Calculated properties

PBEsol gives TaNi3Cu3Ga (space group Pmmm) (-2.4% uniaxial strain along [100]) (remark: doubtful) a uniaxial tensile stress (negative in compression) of -1.328 GPa.
PBEsol predicts that Br1 Cl3 Cu4 (space group P3m1, No. 156) (+1.2% axial strain in the [1-100] direction) (remark: doubtful) has a uniaxial tensile stress (negative in compression) of 0.386 GPa.